First-principles data

1. Cu1 Nb1 O3 (space group P21/c, No. 14): r2SCAN (remark: doubtful: two programs disagree under PBEsol) median optical transition energy E_med 3.356 eV
2. Pt2 S8 V1 Zr1 (space group P3m1, No. 156), at p = 1.5 GPa: MVS N(E) within ~0.4 eV of EF 0.259 states/eV per atom, DOS spin polarization near EF 72.17 %, largest local spin magnetic moment μ_spin 1.298 μB